Calculated properties

With r²SCAN+D3(BJ), we obtain for Sb2Te3 in R-3m a calculated Eg (direct) of 0.286 eV.
With PBE+U, we obtain for Mn2Na8K6O9 in P-3 a lattice parameter a of 7.174 Å and a c-axis lattice parameter of 9.858 Å.
Calculations on Sc5In2N7 in I4/mmm (+1% biaxial strain in the (110) plane) with PBE (remark: doubtful: the gap is so narrow that the bands may be inverted) yield a me* of 0.25 m_0.
Calculations on rocksalt ZnO in Fm-3m ((001) plane strained biaxially by -1%) with PBEsol yield an E(ε) − E(0) of 1.580 meV atom⁻¹ and a mean biaxial stress (tension positive) of -2.494 GPa.